DFT results

Formula	Symmetry	System	Method	Remark	Result	measured
CoSnGe	F-43m	-	r2SCAN	-	D(E) averaged from about 0.4 eV below to about 0.4 eV above E_F 0.592 states/eV per atom; maximum zone-centre phonon frequency ω_max of the modelled cell 217.5 1/cm; excess enthalpy over a mechanical mixture of Fm-3m CoSn2 and Fm-3m CoGe2 51.11 meV atom⁻¹	-
Cu1 Ir1 W2	No. 139	-	MACE-MPA-0 (machine-learned potential)	-	bulk modulus B 330 GPa	-
Co2 Cr1	No. 71	-	HSE06	doubtful: the cell isn't fully relaxed	average volume per atom 12.8 Å³ per atom	-
InAl2NP2	I-4m2	-3% uniaxial strain along [001]	WC	-	average volume per atom 17.5 Å³ per atom	-
I3BrCl4	Pm	-	PET-OMat-S+D3(BJ) (machine-learned potential)	-	average volume per atom 35.4 Å³ per atom	-
LiNbO3-type ZnGeO3	No. 161	+1% uniaxial strain along [11-20]	r2SCAN+D3(BJ)	-	ε_∞ (isotropic average) 4.315; directionally averaged long-wavelength refractive index 2.077	-
Ca1 S1 Sr1 Te1	No. 160	-	PBEsol	-	E_form -1.91 eV/atom	-
As2 Cs3 Li3	No. 166	-	MACE-MPA-0 (machine-learned potential)	-	bulk modulus B 15 GPa	-
Nb1 Ni1	No. 123	-	r2SCAN+SOC	-	average volume per atom 14.0 Å³ per atom	-
rocksalt TiC	No. 225	+1% uniaxial strain along [111]	r2SCAN	without LO-TO splitting	highest-frequency Γ mode without LO–TO splitting 514 1/cm	-
Hf1 Te1	No. 187	at 2 GPa	HSE06	-	average volume per atom 22.8 Å³ per atom	-
Al1 Ga1 In2 P4	No. 115	-	PBEsol	without LO-TO splitting	highest-frequency Γ mode without LO–TO splitting 422 1/cm	-
Au1 In1 Zr1	No. 194	-	rSCAN	doubtful: it includes the strain energy of another functional's geometry	E_form -0.49 eV/atom	-
Hf1 Se1 Te1	No. 12	-	MS1	-	computed E_gap 0.00 eV	-
Ge1 Pd1 Zr1	No. 216	on the lattice of ZrPdSn	PBEsol	-	average distance from each atom to its closest neighbor 2.732 Å; average distance from the Ge site to its 4 nearest neighbors 2.732 Å	-
HgZnS2	I-42d	-	r2SCAN+D3(BJ)-ATM	-	average electron effective mass 0.12 m_0	-
Co1 Cu1 W1	No. 44	-	PET-OMat-S (machine-learned potential)	without LO-TO splitting	highest-frequency Γ mode without LO–TO splitting 258 1/cm	-
Mg1 Te3 Zn2	No. 157	-	HSE06	-	computed E_gap 2.24 eV	-
Ba1 Bi2 S5 Sr1	No. 8	-	r2SCAN+D3(BJ)-ATM	doubtful	harmonic average of the effective mass of holes over crystal directions 0.422 m_0	-
rock-salt NaF	Fm-3m	+3% biaxial strain in the (111) plane, other dimensions held	HSEsol	-	computed direct gap E_g,dir 8.151 eV	unstrained NaF (Fm-3m): band gap = 11.0 eV
Al4 Ba3 O9	No. 166	-	LDA	doubtful: it includes the strain energy of another functional's geometry	E_form -3.17 eV/atom	-
As1 F4	No. 1	at 1.5 GPa	r2SCAN+D3(BJ)	without LO-TO splitting	highest-frequency Γ mode without LO–TO splitting 747 1/cm	-
Mo1 Pd6 Zn1	No. 123	-	HSE06	-	lowest optical phonon frequency at Γ (imaginary shown as negative) 102.8 1/cm	-
Ag1 Bi1 I6 Li2	No. 146	-	PBEsol	-	harmonic average of the effective mass of holes over crystal directions 1.571 m_0; G_Hill 7.52 GPa; isotropic Young's modulus in the Voigt–Reuss–Hill (VRH) scheme 19.62 GPa; C11 31.71 GPa; C12 14.31 GPa	-